First-principles data

| Compound | Symmetry | Functional | Energy relative to the R3m phase [meV atom⁻¹] |
|---|---|---|---|
| 2H-SiC | P63mc | GFN1-xTB (tight binding) | 23.85 |